DFT results

compound & case & method & remark & silicon-chlorine distance in the transition-state geometry, for the bond that forms [angstrom] & lower bound on the barrier's imaginary frequency along the reaction coordinate at the transition state [cm^-1] \\
\hline
Cl-terminated Si(100)-(2×1), one Cl per dimer atom & etch step Cl(g) → Cl (on its neighbour Si), with the surface's Ge-Si (the named bond) parted (the first reaction of Cl• near the Ge-Si dimer bond of (*Si)2(*SiCl)GeCl; Ge in place of the reacting Si atom), 1.18 nm² slab cell & r2SCAN+rVV10 & its electronic state is in doubt; the etchant has already bound at the start; the saddle may be that of another motion & 2.51 & 173 \\